With PBEsol, we obtain for random substitution of ruthenium by zirconium in Ru (ruthenium) (P6_3/mmc) (c = 6.2/100 per lattice site) a minimum Zr–Zr nearest-neighbor distance of 2.84 Å, a shortest Zr–Ru distance of 2.59 Å and a minimum Ru–Ru nearest-neighbor distance of 2.53 Å. Calculations on random substitution of aluminum by zirconium in Al (aluminum) (Fm-3m) (c = 12.0/100 per lattice site) with PBEsol yield a minimum Zr–Zr nearest-neighbor distance of 2.87 Å, a shortest Zr–Al distance of 2.78 Å and a minimum Al–Al nearest-neighbor distance of 2.68 Å.